Within rev-vdW-DF2//r2SCAN+rVV10, NH₃ adsorbate on dimerized Si₀.₅Ge₀.₅(100), 2×1 reconstruction, every dimer atom carrying exactly one Cl (intact molecule, surface coverage 0.82 nm^-2) (remark: not checked against measurements; one random arrangement of the alloy) is found to have an adsorption energy (negative if bound) of -0.48 eV.

Within ωB97M-V//ωB97X-D3(BJ), the gas-phase dissociation Sn(iPr)(NMe2) → Sn(iPr) + NMe2 (remark: not checked against measurements) is found to have a bond dissociation energy at 0 K of 2.69 eV.

The reaction Mo(C6H6)2 → C12H11Mo* + H* (by C-H scission) on bare Mo(110) surface (1.12 nm² surface unit cell, gas-phase pressure of 10 Pa) was studied in transition-state theory on r2SCAN+rVV10 (remark: this method missed its lab check on sticking probabilities; crowded by its periodic images; the adsorbed molecule has a nearly broken bond), where its Arrhenius activation energy of the reaction from the adsorbed state (250 °C) equals 1.07 eV, its log10 of the prefactor of the reaction from the adsorbed state in s⁻¹ (250 °C) equals 13.3 and its log10 of the rate constant of the reaction from the adsorbed state in s⁻¹ (250 °C) equals 2.9.

Within r2SCAN+rVV10//rev-vdW-DF2, AlH₂I on Al-terminated Al₃Ti(110) (remark: the same calculation in rev-vdW-DF2 missed its lab check on binding energies) is found to have a harmonic free energy of adsorption at 10 Pa (200 °C) of -0.94 eV, a harmonic free energy of adsorption at 10 Pa (300 °C) of -0.67 eV and a harmonic free energy of adsorption at 10 Pa (400 °C) of -0.40 eV.

an orthorhombic (Pca2_1) Hf₀.₅Zr₀.₅O₂(001) ferroelectric capacitor with Ti-terminated TiN(111) electrodes at zero bias (8 cation planes thick, ordered alloy, rock-salt TiN strained to fit the film, abrupt single-domain model, polarization counted from cubic fluorite, with 1/6 O removed for each outermost cation at its top interface, polarized toward the top interface) was studied in r2SCAN+rVV10 (remark: not checked against measurements; a band edge is near the Fermi level in r2SCAN+rVV10, so carriers may spill into the film), where its out-of-plane zero-field polarization of the structure in the film's middle (counted from cubic fluorite) equals 48.6 μC/cm² and its electric displacement field in the film's middle equals 47.1 μC/cm².

the surface reaction CH₂OH_ads → HCHO_ads + H_ads on RhAl(110), Al/Rh termination was studied in optB88-vdW//rev-vdW-DF2 (remark: not checked against measurements), where its reaction energy (each species adsorbed separately) equals -0.36 eV.

the gas-phase reaction ZrCl3(NHEt) → ZrCl3(NH2) + C2H4 was studied in transition-state theory on r2SCAN-D4//PBE0-D3(BJ) (remark: not checked against measurements), where its log10 of the high-pressure rate constant in s⁻¹ (200 °C) equals -18.3, its log10 of the high-pressure rate constant in s⁻¹ (300 °C) equals -12.6 and its log10 of the high-pressure rate constant in s⁻¹ (400 °C) equals -8.7.

Within PBE0-D3(BJ), the gas-phase reaction Ta(NtBu)(NEtMe)3 + SiH4 → Ta(NtBu)H(NEtMe)2 + SiH3(NEtMe) (remark: not checked against measurements; the saddle lies below the separated products) is found to have an activation enthalpy at 298 K (one step, from separated reactants) of 32.8 kJ/mol and an activation entropy at 298 K and 1 bar (one step, from separated reactants) of -177 J/(mol K).

A Ni-on-C substitution in 4H-carborundum (P6₃mc, #186) (4H polytype, C(k) site, charge state 0, orientation-averaged) was studied in r2SCAN + T-matrix and Boltzmann transport (remark: this method missed its lab check), where its threshold defect concentration (lowering the lattice thermal conductivity at 300 K by 10%) equals 9.7e+17 cm⁻³ and its threshold defect concentration (lowering the lattice thermal conductivity at 300 K by 50%) equals 2.3e+19 cm⁻³.

Within r2SCAN-D4//ωB97X-D3(BJ), the gas-phase dissociative ionization e⁻ + ZrCp(OH)3 → ZrCp(OH)2 + OH⁺ + 2 e⁻ (remark: not checked against measurements) is found to have a thermochemical threshold energy at 0 K of 17.94 eV.

Within PBEsol on HSE06 geometries, an N dangling bond (backed by two Si) (charge -1; 5.1 Å into the amorphous Si3N4 from the interface; nearest its centre are N at 0.0 Å, Si at 1.6 Å and Si at 1.6 Å) in a stack of SiO₂ on the Si₃N₄ substrate in model 2 (remark: atoms' shifts narrowly missed their lab check; one small model of the interface) is found to have an initial-state Si 2p binding-energy shift caused by the defect (one atom 3.5 Å from the defect's centre, the lower in value of 2 sorts there) of -0.58 eV, an initial-state Si 2p binding-energy shift caused by the defect (one atom 3.5 Å from the defect's centre, the higher in value of 2 sorts there) of -0.52 eV, an initial-state Si 2p binding-energy shift caused by the defect (one atom 3.7 Å from the defect's centre) of -0.51 eV and an initial-state Si 2p binding-energy shift caused by the defect (one atom 3.8 Å from the defect's centre) of -0.47 eV.

dissociation of adsorbed CCHCHCHCHC into 2 adsorbed CHCHC on the Si-terminated Mo₃Si(110) surface was studied in RPBE//rev-vdW-DF2 (remark: not checked against measurements), where its reaction energy (each species adsorbed separately) equals -0.74 eV.